Computed values

PBE0-D3(BJ)//ωB97X-D3(BJ) run on gas-phase oxidative addition MoHCp(CO)2 + CH3OH → MoH2(CH3O)Cp(CO)2 (remark: the same calculation in ωB97M-V missed its lab check on activation energies) finished: activation enthalpy at 298 K relative to the separated reactants on the singlet surface = 8.3 kJ mol⁻¹
CCSD(T)//ωB97X-D3(BJ) run on gas-phase conversion of BH2CH3 to BH3 via protonolysis by H2 with release of CH4 (remark: the same calculation in ωB97M-V missed its lab check on activation energies) finished: activation enthalpy at 298 K relative to the separated reactants on the singlet surface = 80.5 kJ mol⁻¹
PW6B95-D3(BJ)//ωB97X-D3(BJ) run on gas-phase ligand exchange between SnCl2 and SiH2Cl2 to form SnHCl and SiHCl3 (remark: not checked against measurements; the saddle lies below the separated products) finished: activation enthalpy at 298 K relative to the separated reactants on the singlet surface = 54.3 kJ mol⁻¹
PBE0-D3(BJ)//ωB97X-D3(BJ) run on the gas-phase ligand exchange Rh(Me-amd)(CO)2 + Si2H6 → RhH(CO)2 + CH3NC(CH3)N(CH3)SiH2SiH3, Me-amd: N,N'-dimethylacetamidinate (remark: not checked against measurements; the saddle lies below the separated products) finished: activation enthalpy at 298 K relative to the separated reactants on the singlet surface = 33.6 kJ mol⁻¹
PBE0-D3(BJ)//ωB97X-D3(BJ) run on the gas-phase oxidative addition MoHCp(CO)2 + SiH2Cl2 → MoH(SiH2Cl)CpCl(CO)2 (remark: the same calculation in ωB97M-V missed its lab check on activation energies) finished: activation enthalpy at 298 K relative to the separated reactants on the singlet surface = -59.4 kJ mol⁻¹
r2SCAN-D4//ωB97X-D3(BJ) run on gas-phase conversion of Ta(CH3)3Cl2 to Ta(HCOO)(CH3)2Cl2 via protonolysis by HCOOH with release of CH4 (remark: the same calculation in ωB97M-V missed its lab check on activation energies) finished: activation enthalpy at 298 K relative to the separated reactants on the singlet surface = -5.6 kJ mol⁻¹
PW6B95-D3(BJ)//ωB97X-D3(BJ) run on bimolecular gas-phase abstraction step O + Ga(C2H5)3 → Ga(CH3CH)(C2H5)2 + OH (remark: the same calculation in ωB97M-V missed its lab check on activation energies; the saddle lies below the separated products) finished: activation enthalpy at 298 K relative to the separated reactants on the triplet surface = -104.9 kJ mol⁻¹
PBE0-D3(BJ)//ωB97X-D3(BJ) run on the gas-phase protolysis Co(acac)2 + HI → Co(acac)I + Hacac, Hacac: acetylacetone (enol), acac: acetylacetonate (remark: the same calculation in ωB97M-V missed its lab check on activation energies; the saddle lies below the separated products) finished: enthalpy change from separated reactants to the quartet-path TS at 298 K = -15.5 kJ mol⁻¹
PBE0-D3(BJ)//ωB97X-D3(BJ) run on gas-phase ligand exchange between GaF3 and SiH2I2 to form GaF2I and SiH2FI (remark: not checked against measurements) finished: activation enthalpy at 298 K relative to the separated reactants on the singlet surface = -43.4 kJ mol⁻¹
PBE0-D3(BJ)//ωB97X-D3(BJ) run on the gas-phase protolysis SiHFI2 + HF → SiF2I2 + H2 (remark: the same calculation in ωB97M-V missed its lab check on activation energies) finished: activation enthalpy at 298 K relative to the separated reactants on the singlet surface = 124.4 kJ mol⁻¹
ωB97M-V//ωB97X-D3(BJ) run on gas-phase chlorination of CpRu(CO)2Et by TiCl4 to CpRu(CO)2Cl, with Ti(C2H5)Cl3 as coproduct (remark: not checked against measurements) finished: activation enthalpy at 298 K relative to the separated reactants on the singlet surface = 117.5 kJ mol⁻¹
ωB97M-V//ωB97X-D3(BJ) run on InCl2 + GeH3Cl abstraction channel of the gas-phase InCl3 + GeH3 reaction (remark: this method missed its lab check on activation energies) finished: enthalpy of activation at 298 K (doublet pathway, from separated reactants) = -4.1 kJ mol⁻¹
ωB97M-V//ωB97X-D3(BJ) run on gas-phase abstraction MoH2(EtCp)2 + CH3 → MoH2(cyclo[C(CH2CH2)CHCHCHCH])(EtCp) + CH4 (remark: this method missed its lab check on activation energies) finished: enthalpy of activation at 298 K (doublet pathway, from separated reactants) = 56.2 kJ mol⁻¹
ωB97M-V//ωB97X-D3(BJ) run on the gas-phase protolysis MoCl4 + PH3 → Mo(PH2)Cl3 + HCl (remark: this method missed its lab check on activation energies) finished: activation enthalpy at 298 K relative to the separated reactants on the triplet surface = 93.6 kJ mol⁻¹
PW6B95-D3(BJ)//ωB97X-D3(BJ) run on gas-phase ligand exchange between MoH(O)2F and SiH4 to form MoH2(O)2 and SiH3F (remark: not checked against measurements) finished: activation enthalpy at 298 K relative to the separated reactants on the singlet surface = 56.5 kJ mol⁻¹
PW6B95-D3(BJ)//ωB97X-D3(BJ) run on gas-phase abstraction Ru(chd)(CO)3 + O → Ru(cyclo[CH2CHCHCHCHCH])(CO)3 + OH, chd: 1,3-cyclohexadiene (remark: the same calculation in ωB97M-V missed its lab check on activation energies; the saddle lies below the separated products; a far lower saddle may exist) finished: activation enthalpy at 298 K relative to the separated reactants on the triplet surface = -89.9 kJ mol⁻¹
ωB97M-V//ωB97X-D3(BJ) run on the gas-phase ligand exchange BBr3 + GeH4 → BHBr2 + GeH3Br (remark: not checked against measurements) finished: activation enthalpy at 298 K relative to the separated reactants on the singlet surface = 86.6 kJ mol⁻¹
PBE0-D3(BJ)//ωB97X-D3(BJ) run on gas-phase abstraction step [Ir(EtCp)(CO)2] + NH2 → [Ir(cyclo[C(CHCH3)CHCHCHCH])(CO)2] + NH3 (remark: the same calculation in ωB97M-V missed its lab check on activation energies) finished: enthalpy of activation at 298 K (doublet pathway, from separated reactants) = 1.9 kJ mol⁻¹
PW6B95-D3(BJ)//ωB97X-D3(BJ) run on the gas-phase protolysis HfI4 + PH3 → Hf(PH2)I3 + HI (remark: the same calculation in ωB97M-V missed its lab check on activation energies; the saddle lies below the separated products) finished: activation enthalpy at 298 K relative to the separated reactants on the singlet surface = 129.3 kJ mol⁻¹
PW6B95-D3(BJ)//ωB97X-D3(BJ) run on Si(CH2)(CH3)3 + CHF3 abstraction channel of the gas-phase Si(CH3)4 + CF3 reaction (remark: the same calculation in ωB97M-V missed its lab check on activation energies) finished: enthalpy of activation at 298 K (doublet pathway, from separated reactants) = 30.3 kJ mol⁻¹
r2SCAN-D4//ωB97X-D3(BJ) run on gas-phase oxidative addition Rh(C2H4)(acac) + N2H4 → Rh(C2H4)(acac)(NH2)2, acac: acetylacetonate (remark: the same calculation in ωB97M-V missed its lab check on activation energies; spin-contaminated) finished: activation enthalpy at 298 K relative to the separated reactants on the singlet surface = -9.8 kJ mol⁻¹
r2SCAN-D4//ωB97X-D3(BJ) run on gas-phase Cl2 activation by PtCl2(CO)2 through oxidative addition to yield PtCl4(CO)2 (remark: the same calculation in ωB97M-V missed its lab check on activation energies; spin-contaminated) finished: activation enthalpy at 298 K relative to the separated reactants on the singlet surface = 176.5 kJ mol⁻¹
r2SCAN-D4//ωB97X-D3(BJ) run on the gas-phase abstraction Ga(C2H5)3 + F → Ga(CH3CH)(C2H5)2 + HF (remark: the same calculation in ωB97M-V missed its lab check on activation energies; the saddle lies below the separated products) finished: enthalpy of activation at 298 K (doublet pathway, from separated reactants) = -217.4 kJ mol⁻¹
r2SCAN-D4//ωB97X-D3(BJ) run on the gas-phase abstraction Cu(iPr-amd) + NH2 → Cu(CH3CH(CH3)NC(CH3)NC(CH3)CH3) + NH3, iPr-amd: N,N'-diisopropylacetamidinate (remark: the same calculation in ωB97M-V missed its lab check on activation energies; the saddle lies below the separated products) finished: enthalpy of activation at 298 K (doublet pathway, from separated reactants) = -173.3 kJ mol⁻¹
PW6B95-D3(BJ)//ωB97X-D3(BJ) run on gas-phase protolysis MoHCp(CO)3 + HCOOH → Mo(HCOO)Cp(CO)3 + H2 (remark: the same calculation in ωB97M-V missed its lab check on activation energies) finished: activation enthalpy at 298 K relative to the separated reactants on the singlet surface = 159.6 kJ mol⁻¹
PBE0-D3(BJ)//ωB97X-D3(BJ) run on the gas-phase protolysis Pt(acac)2 + CH3CH(CH3)OH → Pt(CH3CH(CH3)O)(acac) + Hacac, Hacac: acetylacetone (enol), acac: acetylacetonate (remark: the same calculation in ωB97M-V missed its lab check on activation energies; the saddle lies below the separated products) finished: activation enthalpy at 298 K relative to the separated reactants on the singlet surface = 100.3 kJ mol⁻¹
ωB97M-V//ωB97X-D3(BJ) run on gas-phase conversion of Pt(CH3)2(CO)2 to Pt(HCOO)(CH3)(CO)2 via protonolysis by HCOOH with release of CH4 (remark: this method missed its lab check on activation energies) finished: activation enthalpy at 298 K relative to the separated reactants on the singlet surface = 107.5 kJ mol⁻¹
r2SCAN-D4//ωB97X-D3(BJ) run on gas-phase ligand exchange between SiH2(OCH3)2 and AlH3 to form SiH3OCH3 and AlH2(CH3O) (remark: not checked against measurements; the saddle lies below the separated products) finished: activation enthalpy at 298 K relative to the separated reactants on the singlet surface = -61.9 kJ mol⁻¹
PBE0-D3(BJ)//ωB97X-D3(BJ) run on the gas-phase abstraction Si(CH3)3(N(CH3)2) + O → Si(CH2)(CH3)2(N(CH3)2) + OH (remark: the same calculation in ωB97M-V missed its lab check on activation energies) finished: activation enthalpy at 298 K relative to the separated reactants on the triplet surface = -7.4 kJ mol⁻¹
ωB97M-V//ωB97X-D3(BJ) run on the gas-phase protolysis Si(OCH3)2(OH)2 + H2O → Si(OCH3)(OH)3 + CH3OH (remark: this method missed its lab check on activation energies) finished: activation enthalpy at 298 K relative to the separated reactants on the singlet surface = 73.6 kJ mol⁻¹
ωB97M-V//ωB97X-D3(BJ) run on gas-phase oxidative addition Ir(EtCp)(CO) + CH3CH2I → Ir(C2H5)(EtCp)I(CO) (remark: this method missed its lab check on activation energies; strong spin-orbit coupling is left out; backside and radical paths weren't searched) finished: activation enthalpy at 298 K relative to the separated reactants on the singlet surface = -28.2 kJ mol⁻¹
PBE0-D3(BJ)//ωB97X-D3(BJ) run on gas-phase conversion of TaBr5 to Ta(CH3S)Br4 via protonolysis by CH3SH with release of HBr (remark: the same calculation in ωB97M-V missed its lab check on activation energies; the saddle lies below the separated products) finished: activation enthalpy at 298 K relative to the separated reactants on the singlet surface = 5.5 kJ mol⁻¹